When MgP2H4 in I-4m2, No. 119 is calculated with G0W0 with the Bethe-Salpeter equation (from r²SCAN), the lowest direct excitonic transition energy from G₀W₀ and the Bethe–Salpeter equation is 4.34 eV and the calculated binding energy of the exciton associated with the optical gap is 1.43 eV.